Simulation summary

[r²SCAN] NaCl-type gadolinium monotelluride: shear modulus = 24.2 GPa, Young modulus = 64 GPa
[HSE06] FeOCl-type zirconium nitride iodide: theoretical bandgap energy = 2.16 eV